compound	space group	system	method	remark	result
H₃PO₄-mediated Si–N bond cleavage in the Si(NHSiH₃)(NH₂)₂-NH₂ cluster model of SiN_x in water	-	associative pathway, 3 additional explicit waters, etchant concentration 1 mol/L	ωB97M-V/SMD//B3LYP-D4	this method missed its lab check; in ωB97M-V/SMD it lies below a neighboring minimum, so is no barrier from that side	Gibbs energy of the second transition state relative to the separated reactants (2 H transfers, 25 °C) -14.9 kJ/mol
clean NiSi(010) surface (indexed in Pnma with b as the shortest axis)	-	surface Si atom (bonded to 4 Ni and Si, and to Br of the adsorbate; 0.1 Å above the adsorbate-free surface's top heavy atom) beside reacted HBr (split into Br (on Si) and H (on Si)), surface concentration Γ = 0.89 nm⁻²	r2SCAN+rVV10	the thin slab distorts; the surface is metastable, as it has a lower form; other products may be lower	shortest bond length Si-Ni 2.26 Å; longest bond length Si-Ni 2.43 Å; bond length Si-Si 2.48 Å; bond length Si-Br (to the adsorbate) 2.27 Å
diamond cubic Si	Fd-3m	interstitial Sc, charge +2, spin 1/2, about C3v symmetry, nucleus: Sc with 10 Si at 2.49 to 2.83 Å, part of the defect and with the most spin	PBEsol on HSE06 geometries	-	net spin on the atom (in its Voronoi cell) 0.214 electrons
monoclinic HfO₂	P2₁/c	Al-vacancy pair (Al_Hf–V_O), charge +2, spin 1/2, on the O site with 3 Hf at a mean 2.08 Å, about C1 symmetry, nucleus: Hf with 7 O at 2.03 to 2.26 Å, 4.32 Å from the atom with the most spin	PBEsol on HSE06 geometries	-	net spin on the atom (in its Voronoi cell) 0.004 electrons
Sn₂Na₅	R3̄m	r²SCAN geometry	PBEsol + Boltzmann transport with a constant mean free path	the same calculation in r2SCAN missed its lab check	apparent carrier density from the size of the mean Hall coefficient at 295 K 0.892 ×10²² cm⁻³; Hall mobility at 295 K per nm of mean free path 1.95 cm²/(V s)
non-crystalline In–Ga–Zn oxide with [In]:[Ga]:[Zn] = 3:1:1	-	O atom (bonded to 1 In, 1 Ga and 2 Zn; 3.69 Å from the defect) at an O vacancy (charge +2; the missing O was bonded to 2 In and 2 Zn; nearest metals In at 2.0 Å, Zn at 2.3 Å, Zn at 2.3 Å, In at 3.0 Å and Zn at 3.4 Å)	DFT (r2SCAN)	such values missed their lab check; a learned potential made the glass; includes a lasting rearrangement of the glass	quadrupole coupling C_Q of ¹⁷O -2.82 MHz; field-gradient asymmetry η 0.43
interstitial H in a non-crystalline In-Ga-Zn mixed oxide (In:Ga:Zn = 2:2:1 by moles of metal)	-	mean over 3 sampled sites with 1 Ga nearby	hybrid DFT (HSE06)	a learned potential made the glass; not checked against measurements; in r2SCAN it would probably ionise first at some sites	lowest single-hop barrier (charge -1, H moves among the metals) 0.74 eV
amorphous In-Ga-Zn oxide (In:Ga:Zn = 1:1:4)	-	O atom (bonded to 2 In and 1 Zn at 1.90 to 2.12 Å), defect-free, quenched sample 2	HSE06 on r2SCAN geometries	such values missed their lab check; a learned potential made the glass	quadrupole coupling C_Q of ¹⁷O 4.62 MHz